Simulation summary

When a V<sub>Cd</sub><sup>0</sup> center (site 1 of 2) in ordered Cd<sub>0.6</sub>Zn<sub>0.4</sub>O (R-3m) (30-atom cell) is calculated with PBEsol, the average displacement of first-nearest-neighbor atoms away from the defect site is 0.160 Å and the maximum host-atom displacement Δr<sub>max</sub> is 0.165 Å.